{"compound": "baddeleyite (zirconium dioxide)", "system": "Ba atom occupying a Zr lattice site (BaZr), ground-state configuration in each charge state", "method": "DD-r2SCAN", "remark": "not checked against measurements", "relaxation volume ΔV_rel of the -2 charge state, Fermi energy at the valence band edge [Å3]": 18.6, "trace of the relaxation volume tensor for q = -2, E_F at the CBM [Å3]": 18.0, "gradient of formation energy against tensile biaxial strain, (001) plane, charge -2, p-type limit (E_F at VBM) [meV/%]": -434, "strain sensitivity of the charged-state formation energy at the VBM, q = -2, uniaxial tensile stress along [100], signed per unit tensile strain [meV/%]": -173}